Simulation summary

amorphous Si₃N₄ surface with 4.3 NH₂ nm⁻² and 4.3 NH nm⁻², reaction [C2H3O2]* + Hf(NEtMe)4 → NEtMe* + [C2H3O2]Hf(NEtMe)3 (Hf(NEtMe)4 = tetrakis(ethylmethylamido)hafnium) at a full inhibitor layer of acetic acid (bound by AcOH + NH2* → C2H3O2* + NH3; 4.3 per nm²), cell footprint 1.16 nm²
functional: HSE06-D3(BJ)//r2SCAN+rVV10
remark: not checked against measurements; crowded by its periodic images; from a constrained structure, not a true saddle; its edge-sharing tetrahedra may be unusually reactive; one patch of a glass that a learned potential made; the slab has a lower form
ΔE‡ (from the adsorbed state): 2.89 eV